Calculations on InB2P3 (R3) with GGA-PBE yield a mean electron effective mass of 0.38 electron masses.
With GGA-PBEsol, we obtain for LuGa2AlS6 (R3) (+1.5% biaxial strain in the (0001) plane) a mean electron effective mass of 0.20 electron masses.
With r²SCAN, we obtain for a sheet of HfSn3Se6S2 (+1.5% biaxial strain in its plane) a mean electron effective mass of 0.31 electron masses.
With GGA-PBEsol, we obtain for orthorhombic calcium bromide ((100) biaxial strain, ε = +1.2%) a mean electron effective mass of 0.79 electron masses.